Calculations on thermal Cu ALD on Cu(111) with Cu(hfac)2 as the precursor and Al(CH$_{3}$)$_{3}$ as the co-reactant (doses: 10 Pa for 2 s then 100 Pa for 10 s, with 5 s purges, hfac: hexafluoroacetylacetonate) with a mean-field microkinetic model on optB88-vdW//rev-vdW-DF2 (worse than guessing on published processes) (remark: this model missed its lab check; the precursor already loosens a ligand as it lands; the model has no sink for the precursor's carbon, so any that stays limits growth; no growth of Cu, with solid AlF3 favoured; that may be false, as this functional puts deposition too far uphill; the co-reactant alone keeps depositing its own metal; a gap in growth may be false, as a full layer can jam in the model) yield a net growth per cycle (GPC) of Cu at 400 °C of 0.00 atoms/nm².